{"formula": "AgCu8", "sg": "I4/mmm", "xc": "PET-OMat-S (machine-learned potential)", "stiffness matrix element C44 [GPa]": 67.44, "VRH Poisson's ratio": 0.361, "isotropic aggregate VP [km s⁻¹]": 4.548, "polycrystalline transverse sound velocity [km s⁻¹]": 2.121, "θD from elastic constants [K]": 306.4}
{"formula": "MgCdS2", "sg": "P-4m2", "xc": "SevenNet-0 (machine-learned potential)", "stiffness matrix element C44 [GPa]": 27.04, "VRH Poisson's ratio": 0.347, "isotropic aggregate VP [km s⁻¹]": 4.810, "polycrystalline transverse sound velocity [km s⁻¹]": 2.329, "θD from elastic constants [K]": 268.0}
{"formula": "Hg₅SSeTe₃", "sg": "R3m, No. 160", "xc": "Stillinger-Weber (force field)", "stiffness matrix element C44 [GPa]": 14.72, "VRH Poisson's ratio": 0.348, "isotropic aggregate VP [km s⁻¹]": 2.924, "polycrystalline transverse sound velocity [km s⁻¹]": 1.410, "θD from elastic constants [K]": 150.8}
{"formula": "MnBi₂FeO₆", "sg": "R-3, No. 148", "xc": "MACE-MPA-0 (machine-learned potential)", "stiffness matrix element C44 [GPa]": 43.96, "VRH Poisson's ratio": 0.310, "isotropic aggregate VP [km s⁻¹]": 4.485, "polycrystalline transverse sound velocity [km s⁻¹]": 2.352, "θD from elastic constants [K]": 336.8}